First-principles data

| compound | symmetry | method | remark | result |
|---|---|---|---|---|
| AgAu2In | P4/mmm | SevenNet-0 (machine-learned potential) | - | mean atomic volume 19.0 A^3/atom |
| Bi1 Co1 S1 | Pmn2_1 | r²SCAN+rVV10 | - | mean atomic volume 18.0 A^3/atom |
| Ag2 Mg1 Se4 Si1 | I-42m | DFT-HSE06 | without LO-TO splitting | highest phonon wavenumber at q = 0 (without LO–TO splitting) 421 cm^-1 |
| Mo1 O6 Pb3 | R-3 | r²SCAN+rVV10 | - | electron effective mass 0.51 m0 |